First-principles data

We ran PBEsol on rescaled r2SCAN geometries (VASP) on Sn on As's site at the antiphase boundary on (110) in GaAs [F-43m] (after sliding sideways from the ideal structure, charge -1) (remark: not checked against measurements; the reference site may not be converged) and found that its segregation energy (on the site nearest the fault plane, negative if bound) is -0.458 eV. We ran HSE06 on r2SCAN geometries on interstitial H at the I3 (T2) stacking fault on (0001) in Ge [P6<sub>3</sub>/mmc] (charge +1) (remark: not checked against measurements) and found that its segregation energy (on the lowest site in or beside the fault, negative if bound) is -0.029 eV. When Ti replacing In at the I<sub>1</sub> fault, (0001) plane, in InN [P6<sub>3</sub>mc] (charge +1) is calculated with HSE06 on r2SCAN geometries (remark: not checked against measurements), the segregation energy (on the site nearest the fault plane, negative if bound, from the side of the polar fault on which the guest's energy is lower) is 0.048 eV and the segregation energy (on the lowest site near the fault, negative if bound, from the side of the polar fault on which the guest's energy is lower) is 0.001 eV. When Ga substituting for Si at an extrinsic stacking fault (ESF) on (111) in SiC [F-43m] (charge -1) is calculated with PBEsol on r2SCAN geometries (remark: not checked against measurements), the segregation energy (on the site nearest the fault plane, negative if bound, from the side of the polar fault on which the guest's energy is lower) is 0.102 eV and the segregation energy (on the lowest site near the fault, negative if bound, from the side of the polar fault on which the guest's energy is lower) is -0.020 eV. When the F_Si defect 3.1 Å beneath the Ni-terminated (100) surface of δ-Ni<sub>2</sub>Si (axes b < a < c) is calculated with BEEF-vdW on rescaled rev-vdW-DF2 geometries (remark: the same calculation in rev-vdW-DF2 missed its lab check on pure metals), the segregation energy (from the like site 3.5 Å deep, negative if this site is favored) is 0.09 eV. We ran RPBE on r2SCAN geometries on substitutional Nb on the Al site at a superlattice intrinsic stacking fault on the (111) plane in Al<sub>3</sub>Sc [Pm-3m] (with a shift of 1/3[-1-12]) (remark: not checked against measurements) and found that its segregation energy (on the site nearest the fault plane, negative if bound) is -0.157 eV and its segregation energy (on the lowest site near the fault, negative if bound) is -0.146 eV. We ran PBEsol on rescaled r2SCAN geometries (VASP) on Al on In's site at the intrinsic stacking fault on (111) in InAs [F-43m] (charge 0) (remark: not checked against measurements) and found that its segregation energy (on the site nearest the fault plane, negative if bound) is 0.005 eV and its segregation energy (on the lowest site near the fault, negative if bound) is -0.007 eV. When Pb on Mo's site at the coherent twin boundary on (112) in Mo [Im-3m] is calculated with PBEsol on r2SCAN geometries (remark: not checked against measurements), the segregation energy (on the site nearest the fault plane, negative if bound) is -0.332 eV and the segregation energy (on the lowest site near the fault, negative if bound) is -0.336 eV. We ran DFT-r2SCAN on substitutional Sc on the Rh sublattice at an anti-phase boundary on (110) in RhAl [Pm-3m] (with a shift of 1/2[1-11], after sliding sideways from the ideal structure) (remark: not checked against measurements) and found that its segregation energy (on the site nearest the fault plane, negative if bound) is -1.142 eV. We ran r2SCAN+rVV10 on rescaled rev-vdW-DF2 geometries on the P_Ir defect 0.8 Å beneath the Si-terminated (011) surface of IrSi (axes b < a < c, P relaxes off the site) (remark: the same calculation in rev-vdW-DF2 missed its lab check on pure metals; metastable, as the impurity lies lower away from the site; reference state: a whole plane shifted sideways, so it may depend on the slab's size) and found that its segregation energy (from the like site 3.5 Å deep, negative if this site is favored) is -0.89 eV. We ran HSE06 on r2SCAN geometries (VASP) on S substituting for Si at the (111) coherent twin boundary in Si [Fd-3m] (charge 0) (remark: not checked against measurements) and found that its segregation energy (on the site nearest the fault plane, negative if bound) is 0.019 eV and its segregation energy (on the lowest site near the fault, negative if bound) is -0.150 eV. When Cu in place of one Si atom 3.0 Å below the Co/Si-terminated CoSi(100) surface is calculated with r2SCAN+rVV10 on rescaled rev-vdW-DF2 geometries (remark: the same calculation in rev-vdW-DF2 missed its lab check on pure metals; the slab may have a lower magnetic state), the segregation energy (from the like site 4.4 Å deep, negative if this site is favored) is 0.03 eV. We ran r2SCAN (VASP) on the Sb vacancy at the intrinsic stacking fault on (111) in AlSb [F-43m] (charge +1) (remark: not checked against measurements; the reference site may not be converged; a lower structure may be missing; uncertain by about 0.005 eV from the potential step across the fault) and found that its segregation energy (on the site nearest the fault plane, negative if bound, from the side of the polar fault on which the guest's energy is lower) is -0.068 eV and its segregation energy (on the lowest site near the fault, negative if bound, from the side of the polar fault on which the guest's energy is lower) is -0.092 eV. When Pb on Ir's site at the coherent twin boundary on (111) in Ir [Fm-3m] is calculated with DFT-r2SCAN (remark: not checked against measurements), the segregation energy (on the site nearest the fault plane, negative if bound) is -0.114 eV. We ran RPBE on r2SCAN geometries on chlorine on a nitrogen site at a coherent twin boundary on (111) passing through the cation plane in TiN [Fm-3m] (remark: not checked against measurements; the reference site may not be converged) and found that its segregation energy (on the site nearest the fault plane, negative if bound) is -0.102 eV. We ran DFT-r2SCAN on substitutional Sb on the P sublattice at an anti-phase boundary on (110) in InP [F-43m] (after sliding sideways from the ideal structure, charge 0) (remark: not checked against measurements; the reference site may not be converged) and found that its segregation energy (on the site nearest the fault plane, negative if bound) is -0.186 eV.